Computed values

transition-state theory on rev-vdW-DF2//r2SCAN+rVV10 (no better than guessing on published processes) gives the initial uptake of RuO4 after the inhibitor aniline (100 Pa; a full layer wherever it stays) on adsorbate-free Cu(111) against model SiOCH (methylated a-SiO₂, 2.8 Si-bound CH₃ and 1.4 OH per square nanometre) (precursor supplied at 10 Pa) (remark: this method missed its lab check on sticking probabilities; first steps on ideal surfaces, not a film's selectivity; one patch of a glass that a learned potential made; the slab may have a lower form; this approach missed its lab check on selectivity; uptake on Cu(111) may be too low; uptake on SiOCH is rough) a log10 of the relative uptake rate on Cu(111) versus SiOCH at 150 °C of 13.8, a log10 of the relative uptake rate on Cu(111) versus SiOCH at 250 °C of 11.9 and a log10 of the relative uptake rate on Cu(111) versus SiOCH at 350 °C of 10.6.